Calculations on AlH2(N(CH3)2)/IrAl(110) (Al/Ir termination) with rev-vdW-DF2 (remark: a bond is so stretched that an adsorbate may be little more than its pieces) yield a zero-point energy change on adsorption of 0.04 eV, a net Bader charge on the adsorbate of 0.91 e, a work function change on adsorption (one adsorbate per 1.02 nm²) of -0.80 eV and a highest harmonic wavenumber of the adsorbate of 2994 cm-1.